First-principles data

## BiGeS4Sb, nanosheet
HSE06 results
remark: doubtful
electron affinity: 6.05 eV

## La2MnSe2Te2, nanosheet
PBE results
electron affinity: 5.02 eV

## S4Se2W3, nanosheet
HSE06 results
remark: doubtful
electron affinity: 3.21 eV

## ordered W0.5Mo0.5Se2, nanosheet, biaxial in-plane strain ε = +2%
LDA results
electron affinity: 4.07 eV

## GeSSe, nanosheet, at the lattice parameters of SnSSe
PBEsol results
remark: doubtful
electron affinity: 5.86 eV

## Hf2Zr3S10, sheet, +1.2% biaxial strain in its plane
r2SCAN results
electron affinity: 5.15 eV

## SSeW, nanosheet
HSE06@PBE results
electron affinity: 3.28 eV

## As2Se3, sheet, +2.4% biaxial strain in its plane
PBEsol results
electron affinity: 3.79 eV

## GST124, nanosheet
rSCAN results
remark: doubtful
electron affinity: 4.24 eV

## germanium selenide, nanosheet, uniaxial Δa/a_0 = +1.6%, with a the shortest lattice vector
PBEsol results
electron affinity: 3.54 eV

## ordered SnSe0.5Te0.5, nanosheet, biaxial in-plane strain ε = +2%
PBE results
electron affinity: 3.56 eV

## BiInTe3, sheet
rSCAN results
remark: doubtful
electron affinity: 4.02 eV

## Br3FMg2, nanosheet
PBE0@PBE results
remark: doubtful
electron affinity: 3.10 eV

## GaTe, sheet, +1.5% biaxial strain in its plane
HSE06 results
electron affinity: 3.52 eV

## Ge2IN, nanosheet
PBE results
electron affinity: 4.25 eV

## molybdenum ditelluride, nanosheet, biaxial in-plane strain ε = +4%
HSE06 results
electron affinity: 4.00 eV

## ordered W0.5Mo0.5S2, nanosheet
PBE results
electron affinity: 4.10 eV

## gallium selenide, nanosheet
HSE06 results
electron affinity: 3.65 eV

## cadmium chloride, nanosheet
PBE results
electron affinity: 4.15 eV

## SnSSe, sheet
LDA results
electron affinity: 5.42 eV

## InS, sheet, +0.75% biaxial strain in its plane
PBEsol results
electron affinity: 4.57 eV

## TlI, sheet
PBE0@PBE results
electron affinity: 1.89 eV

## SeTeZr, nanosheet
PBEsol results
remark: doubtful
electron affinity: 5.37 eV

## ordered GeS0.5Se0.5, nanosheet
LAK results
remark: doubtful
electron affinity: 2.93 eV